Simulation summary

Calculations on V_Mo⁰ in MoTaS₃Se in P3m1, no. 156 (24-atom cell) with PBE+D3(BJ) yield a density of states N(E) averaged over approximately E_F ± 0.4 eV of 0.629 states/eV per atom.
With GGA-PBEsol, we obtain for CuOs₂LiO₆ in R32, no. 155 a density of states N(E) averaged over approximately E_F ± 0.4 eV of 0.630 states/eV per atom.
With r²SCAN+D3(BJ), we obtain for V_C⁰ in Ti₃CN₂ in P-3m1, no. 164 (24-atom cell) a density of states N(E) averaged over approximately E_F ± 0.4 eV of 0.367 states/eV per atom.
Calculations on V_Zr⁰ (site 1 of 3) in ordered Hf₀.₂₅Zr₀.₇₅N in C2/m, no. 12 (32-atom cell) with r²SCAN yield a density of states N(E) averaged over approximately E_F ± 0.4 eV of 0.237 states/eV per atom.
With GGA-PBE, we obtain for Zn_Li in AgLi in R-3m, no. 166 (1 in 16) a density of states N(E) averaged over approximately E_F ± 0.4 eV of 0.337 states/eV per atom.
With GGA-PBE, we obtain for Co substituting for Pd in PdNi2 in P-3m1 (25% Co) a density of states N(E) averaged over approximately E_F ± 0.4 eV of 1.413 states/eV per atom, a spin polarization around the Fermi energy of -70.53 %, a net spin magnetisation per cell of 8.077 μ_B and a maximum spin magnetic moment on a single atom of 1.887 μ_B.
With GGA-PBE, we obtain for V_Al⁰ (next to 8 Al and 4 Ta) in ordered Ta₀.₅Nb₀.₅Al₃ in P4/mmm, no. 123 (32-atom cell) a density of states N(E) averaged over approximately E_F ± 0.4 eV of 0.298 states/eV per atom.
Calculations on Zr substituting for Nb in Ta4NbN5 in P-6m2 (1 in 4) with r²SCAN (remark: doubtful) yield a density of states N(E) averaged over approximately E_F ± 0.4 eV of 0.119 states/eV per atom.
Calculations on Ti₄CN₃ in Cmmm, no. 65 with GGA-PBEsol yield a density of states N(E) averaged over approximately E_F ± 0.4 eV of 0.351 states/eV per atom.
Calculations on ordered Hf₀.₅Zr₀.₅N in Pmma, no. 51 with r²SCAN yield a density of states N(E) averaged over approximately E_F ± 0.4 eV of 0.244 states/eV per atom.
In the lab, CrAs (Pnma) shows an ordered moment of 1.7 μB (MnP type, for Cr). Calculations on orthorhombic chromium arsenide with GGA-PBEsol yield a density of states N(E) averaged over approximately E_F ± 0.4 eV of 0.600 states/eV per atom, a spin polarization around the Fermi energy of 8.02 % and a maximum spin magnetic moment on a single atom of 2.355 μ_B.
Calculations on V_Ca⁰ in Pt₃CaO₄ in Pm-3n, no. 223 (32-atom cell) with GGA-PBEsol yield a density of states N(E) averaged over approximately E_F ± 0.4 eV of 0.230 states/eV per atom.